Calculated properties

Cd3ZnS2Te2 (P3m1) | DFT (PBEsol) | E_form: -0.5 eV per atom
Al2NiPtTi2 (P-6m2) | DFT (PBEsol) (remark: without LO-TO splitting) | ω_max(Γ): 362 cm⁻¹